First-principles data

crystal	symmetry	theory	formation energy [eV per atom]
rhombohedral Ba₂NdSbO₆	R-3	HSE06	-2.7
hexagonal Ti₄GeN₃	P6₃/mmc	PBEsol	-1.6
orthorhombic KLiO	Cmce	r²SCAN	-1.6
tetragonal EuIrSi₃	I4mm	r²SCAN	-0.8